Calculated properties

crystal & space group & case & functional & remark & result \\
\hline
AlP & F-43m & substitutional Be on the Al site at the (111) intrinsic stacking fault, q = -1 & HSE06 on r2SCAN geometries (VASP) & not checked against measurements; uncertain by about 0.005 eV from the potential step across the fault & dopant segregation energy at the site closest to the fault plane, taken from the side of the polar fault with the lower dopant energy, negative values meaning segregation is favored 0.051 eV; dopant segregation energy at the most favorable site near the fault, taken from the side of the polar fault with the lower dopant energy, negative values meaning segregation is favored -0.002 eV \\
CdS & P6_3mc & (11-20) IDB*, spacing between periodic images d = 30 Å & HSE06 on r2SCAN geometries & not checked against measurements & calculated bandgap of the fault-free crystal 2.193 eV \\
surface reaction SiBr2CH3(ads) → SiBrCH3(ads) + Br(ads) on C49-TiSi2(021) with Si termination (lattice parameters a < c < b) & - & - & harmonic transition-state theory on optB88-vdW//rev-vdW-DF2 & the same calculation in rev-vdW-DF2 missed its lab check on barriers; no saddle, as the path falls straight to the products & lg(k_fwd/s⁻¹) at 200 °C 8.9; lg(k_fwd/s⁻¹) at 300 °C 9.6; lg(k_fwd/s⁻¹) at 400 °C 10.1; log10 k_b (s⁻¹ per site, unit coverages) at 300 °C 4.8 \\
amorphous InGaZnO4 (cooled at 270 K/ps) & - & O atom (bonded to 2 In, 1 Ga and 1 Zn at 2.02 to 2.15 Å), defect-free, quenched sample 3 & LAK on r2SCAN geometries & such values missed their lab check; a learned potential made the glass & ¹⁷O QCC (C_Q) -2.78 MHz \\
diamond cubic Si & Fd-3m & Ga on Si's site next to Ga on Si's site, charge -1, spin 1/2, about D3d symmetry, nucleus: Si with 4 Si at 2.36 Å, 4.39 Å from the atom with the most spin, mean of 6 alike & PBEsol on HSE06 geometries & - & Voronoi spin population of the atom 0.001 electrons \\
adsorbate-free Ru (0001) facet & - & O atom (in C5H7O2; bonded to C, and to Ru of the surface; O-C 1.31 Å, O-surface Ru 2.03 Å) of the adsorbed product of the step Cu(acac)2 → Cu(acac)* + acac*, surface coverage 0.99 nm⁻² & RPBE ΔSCF on r2SCAN+rVV10 geometries & not checked against measurements; the product may have lower forms & E_B(O 1s) + Φ(adsorbate-free surface) − E_B(O 1s of O bonded to 2 H in gas-phase H2O) -4.50 eV \\
gas-phase dissociative electron attachment e⁻ + SiPh(OMe) → Si(OMe) + Ph⁻ & - & - & PBE0-D3(BJ)//ωB97X-D3(BJ) & not checked against measurements & thermochemical onset at 0 K 2.66 eV \\
α-quartz SiO2 & - & V_Si-V_O, total magnetization (μB): 1 for q = -1, 0 for q = -2 & HSE06 hybrid DFT & it has rearranged away from the named sites; such energies were too low in their lab check & vertical transition energy for radiative electron capture, initial charge state -1 2.40 eV; vertical excitation energy from the defect level to the CBM, initial charge state -2 5.16 eV; vertical optical emission energy, defect to valence band, charge -2 before capture 2.66 eV; vertical photoionisation energy for hole release from charge state -1 5.42 eV \\
gaseous MoHCl3⁻ & - & quartet, anion of: trichlorohydridomolybdenum & B2GP-PLYP-D3(BJ)//ωB97X-D3(BJ) & the doublet is spin-contaminated, so the true gap may differ much & electronic energy difference E(doublet) − E(quartet) 0.54 eV \\
loss of one H atom from adsorbed SiH2N(CH3)2 to the surface, forming SiHN(CH3)2* and H*, on Si-terminated MoSi2(112) in the tetragonal phase & - & - & harmonic transition-state theory on RPBE//rev-vdW-DF2 & the surface itself rearranges & log10 k_b (s⁻¹ per site, unit coverages) at 300 °C 6.2 \\
substrate-free film with 6 layers of cations cut parallel to (-201) from a theta-phase Al2O3 crystal (C2/m) & - & indices based on a 11.8 × 2.9 × 5.6 Å unit cell, bare surfaces & r2SCAN+rVV10 & not checked against measurements & γ_surf (mean of both faces) 1.63 J/m^2; energy relative to the bulk α (corundum, R-3c) phase 424.9 meV per cation; energy of the crystal that it was cut from relative to the bulk α (corundum, R-3c) phase 76.9 meV per cation; magnitude of the vacuum-level offset between the two faces 0.00 eV \\
initially clean cubic TaN(100) with 1.3 nm⁻² of N replaced, each by 3 Cl & - & lateral cell area of 0.77 nm² & r2SCAN+rVV10 & from a provisional projection; r2SCAN+rVV10's magnetism here may be an artefact; the starting surface has a lower form & mean ICOHP of the intact Ta–N back bonds before modification, for surface Ta bonded to 1 Cl of the added atoms -4.10 eV; mean ICOHP per intact Ta–N back bond in the modified surface, surface Ta carrying 1 added Cl -3.89 eV \\
isolated neutral Te–Pb diatomic system & - & most stable electronic state found, E = 0 for the dissociated atoms & scalar-relativistic ωB97M-V & not checked against measurements & V(r = 0.9 Å) 591.3 eV; V(r = 1 Å) 374.9 eV; V(r = 1.1 Å) 239.5 eV \\
a 2-atom Ru cluster on bare β-Si3N4(0001) & - & lowest form found, unreacted with the surface & r2SCAN+rVV10 & this method missed its lab check; the surface is metastable, as it has a lower form & binding energy per atom relative to isolated adatoms (positive = bound) 0.09 eV; detachment energy of one atom to an isolated adatom 0.18 eV; excess energy per atom relative to the bulk metal 1.26 eV; E_bind per atom, free-atom reference (positive = stable) 5.41 eV \\
pre-reaction complex for MoO2Br2 + Si(NH2)4 → MoO(OSi(NH2)3)(NH2)Br2 in the gas phase & - & singlet; second reactant: a molecular model of an amino group; surface modeled: silicon nitride & ωB97X-D3(BJ) & - & entropy relative to the separated reactants at 298 K and 1 bar -186.9 J/(mol K); d(Mo–N) of the additional bond between the reactants 2.39 Å; Mo-N Mayer bond order (extra bond between the reactants) 0.34; net charge of the first reactant fragment from Hirshfeld population analysis -0.29 e \\
F_O defect in a-In-Ga-Zn-O with a cation ratio of In:Ga:Zn = 5:1:3 & - & first shell of the O site before the defect is introduced: Zn at 2.06 Å, In at 2.09, 2.12 and 2.46 Å & DD-PBE0 & a learned potential made the glass; not checked against measurements; one site in one model & energy of the oxygen vacancy filling reaction with half a molecule of F2 (defect charge 0 unfilled and +1 filled, Fermi level at the conduction band minimum, negative if favoured) -4.24 eV \\